{"compound": "HfVSi", "space_group": "P4/nmm", "system": "(1 1 2) face", "method": "r2SCAN meta-GGA", "workfunction [eV]": 3.97}
{"compound": "LiPrGe2", "space_group": "Pnma", "system": "(102) surface", "method": "r2SCAN meta-GGA", "workfunction [eV]": 2.48}
{"compound": "KAgSe2", "space_group": "Pmmm", "system": "(0 1 0) face", "method": "r2SCAN+rVV10", "workfunction [eV]": 2.40}
{"compound": "V2RuB2", "space_group": "Cmmm", "system": "(1 1 1) face", "method": "r2SCAN meta-GGA", "workfunction [eV]": 4.88}
{"compound": "Ti6Al2N", "space_group": "I4/mmm", "system": "(1 0 1) face", "method": "r2SCAN meta-GGA", "workfunction [eV]": 4.22}
{"compound": "Zr5Sn4", "space_group": "P6_3/mcm", "system": "(30-34) face", "method": "r2SCAN meta-GGA", "workfunction [eV]": 4.07}
{"compound": "ScV2Ga4", "space_group": "I4/mmm", "system": "(1 0 1) face", "method": "r2SCAN meta-GGA", "workfunction [eV]": 4.63}
{"compound": "Fe3CoGa", "space_group": "R-3m", "system": "(11-26) face", "method": "r2SCAN meta-GGA", "workfunction [eV]": 4.18}
{"compound": "Zr2NiAl3", "space_group": "R-3m", "system": "(20-25) surface, no spin", "method": "DFT (PBEsol)", "workfunction [eV]": 3.97}
{"compound": "Ta4Fe3", "space_group": "P6/mmm", "system": "(10-11) surface", "method": "r2SCAN meta-GGA", "workfunction [eV]": 3.75}
{"compound": "Ti4Sn", "space_group": "Imma", "system": "(1 0 3) face", "method": "r2SCAN meta-GGA", "workfunction [eV]": 4.15}
{"compound": "Mn3Fe", "space_group": "Pmmm", "system": "(1 1 0) face", "method": "r2SCAN meta-GGA", "workfunction [eV]": 4.53}
{"compound": "Y3GeN2", "space_group": "P6_3/mmc", "system": "(21-30) face", "method": "r2SCAN+rVV10", "workfunction [eV]": 2.62}
{"compound": "Cu2ZrSn", "space_group": "P63/mmc", "system": "(10-12) surface", "method": "r2SCAN meta-GGA", "workfunction [eV]": 4.03}
{"compound": "V6NiGa", "space_group": "Pm-3", "system": "(3 2 1) face", "method": "r2SCAN meta-GGA", "workfunction [eV]": 4.04}
{"compound": "Tm6Ni2Hg", "space_group": "Immm", "system": "(0 1 1) face, no spin", "method": "r2SCAN meta-GGA", "workfunction [eV]": 3.19}
{"compound": "CaCoSi2", "space_group": "P2_1/m", "system": "(1 0 0) face, no spin", "method": "r2SCAN meta-GGA", "workfunction [eV]": 2.55}
{"compound": "SmGa2", "space_group": "P6/mmm", "system": "(10-11) surface", "method": "r2SCAN meta-GGA", "workfunction [eV]": 3.98}
{"compound": "Y6Ir5", "space_group": "Immm", "system": "(0 0 1) face", "method": "r2SCAN meta-GGA", "workfunction [eV]": 2.88}
{"compound": "Zr4Co4Si7", "space_group": "I4/mmm", "system": "(1 0 0) face, no spin", "method": "r2SCAN meta-GGA", "workfunction [eV]": 4.58}
{"compound": "LuNiGa", "space_group": "Pnma", "system": "(101) surface, no spin", "method": "r2SCAN meta-GGA", "workfunction [eV]": 3.29}
{"compound": "Y3Ir", "space_group": "Pnma", "system": "(0 1 0) face", "method": "r2SCAN meta-GGA", "workfunction [eV]": 2.88}
{"compound": "IrSn2", "space_group": "Fm-3m", "system": "(1 1 0) face", "method": "r2SCAN meta-GGA", "workfunction [eV]": 4.51}
{"compound": "FeIr5", "space_group": "Cmmm", "system": "(1 3 0) face", "method": "r2SCAN+rVV10", "workfunction [eV]": 5.04}